compound	space group	system	method	remark	result
Cr5W2	I4/mmm	-	PET-OMat-S (machine-learned potential)	-	formation enthalpy 0.09 eV per atom
NaCuSe	Cmme	-	HSE06+BSE	-	median ħω of optical transitions 4.599 eV
NdPt2SiGe	I4mm	applied [001]–[100] shear of +3.6%	DFT (PBEsol)	-	magnetic moment per atom 0.69 μB per atom
TaTiSi2	R-3m	-	PET-MAD-S 1.6 (machine-learned potential)	-	incompressibility 139 GPa
Ga3BP2Sb2	Cm	+4.5% shear strain between [100] and [010]	r2SCAN meta-GGA	-	mean NN distance 2.281 Å; d_min(Ga–first shell) 2.340 Å; maximum distance from Ga to its first-shell neighbors 2.658 Å
CuAlSTe	P1	-	B1WC	-	calculated band-gap energy 0.86 eV
Lu3AlO6	Cmc21	-	rSCAN	doubtful: it includes the strain energy of another functional's geometry	formation enthalpy -3.77 eV per atom
CS2	P42/mnm	at 4 gigapascals	rVV10	-	volume per atom 20.2 Å3/atom